Simulation summary

## intermetallic Ta₄Nb₅W (#123)
r2SCAN results
elastic constant (C11): 282 GPa
elastic constant (C12): 157 GPa
elastic constant (C13): 155 GPa
elastic constant (C33): 276 GPa
elastic constant (C44): 43.4 GPa
elastic constant (C66): 39.6 GPa

## silver cobalt fluoride (AgCo₂F₁₂) (#2)
r²SCAN+U+rVV10 results
elastic constant (C11): 48.9 GPa
elastic constant (C12): 15.2 GPa
elastic constant (C13): 17.6 GPa
elastic constant (C22): 76.9 GPa
elastic constant (C23): 18.5 GPa
elastic constant (C33): 42.8 GPa